Computed values

CrSeSO$_8$ in Cm by rev-vdW-DF2 => largest atomic spin magnetic moment 2.061 μ_B
Sn$_2$GeC in I$\bar{4}$2d by rSCAN (remark: doubtful: it includes the strain energy of another functional's geometry) => formation energy from the elements 0.50 eV/atom
NbPd9Au2 in I4/mmm by MACE-MPA-0 (machine-learned potential) => C$_{44}$ 84.90 GPa, Poisson's ratio from the Hill-averaged bulk and shear moduli 0.338, polycrystalline P-wave velocity 4.376 km s⁻¹, transverse sound velocity v$_t$ of the polycrystalline aggregate 2.167 km s⁻¹, Θ$_D$ (elastic) 287.5 K
Ru$_4$FeAl$_3$ in P4/mmm, uniaxial [001] strain of -0.75% by MS-PBEl => magnetization M 0.00 μB/atom